Simulation summary

Compound  Symmetry  Case  Functional  Result
Ba2SeH2  P-3m1  H(i)⁰, 30-atom cell, from the pure elements  r2SCAN  formation enthalpy 1.8 eV
In2Ga5P3Sb4  P1  Zn(Ga) (site 3 of 5), 1 in 15  HSE06  calculated energy gap between occupied and unoccupied states 0.000 eV